{"formula": "InAs (indium monoarsenide)", "sg": "F-43m", "case": "relaxed [100] tensile loading at a fixed hydrostatic pressure of 8 GPa, with the pressurized crystal as the stress and strain reference", "xc": "PBEsol", "true tensile stress σ at ε = 15% [GPa]": 9.42, "true tensile stress σ at ε = 17.5% [GPa]": 11.1}
{"formula": "Co (cobalt metal)", "sg": "P6_3/mmc", "case": "under [10-11] uniaxial tensile stress", "xc": "RPBE", "true tensile stress σ at ε = 1% [GPa]": 2.36, "true tensile stress σ at ε = 2.5% [GPa]": 5.71, "true tensile stress σ at ε = 5% [GPa]": 10.8, "true tensile stress σ at ε = 6.2% [GPa]": 12.6, "true tensile stress σ at ε = 6.6% [GPa]": 12.8, "true tensile stress σ at ε = 7.1% [GPa]": 12.7}
{"formula": "TiN (titanium(III) nitride)", "sg": "Fm-3m", "case": "ordered alloy with Fe on 1 of 8 Ti sites, neutral Ti7FeN8 cell of symmetry Fm-3m, in tension along [100], other stresses relaxed", "xc": "RPBE", "true tensile stress σ at ε = 15% [GPa]": 26.3, "true tensile stress σ at ε = 17.5% [GPa]": 25.7}
{"formula": "SiC", "sg": "P63mc", "case": "6H polytype, in tension along [2-1-10], other stresses relaxed", "xc": "RPBE", "true tensile stress σ at ε = 1% [GPa]": 4.38, "true tensile stress σ at ε = 2.5% [GPa]": 10.5, "true tensile stress σ at ε = 5% [GPa]": 19.7, "true tensile stress σ at ε = 7.5% [GPa]": 27.5, "true tensile stress σ at ε = 10% [GPa]": 34.0, "true tensile stress σ at ε = 12.5% [GPa]": 39.5}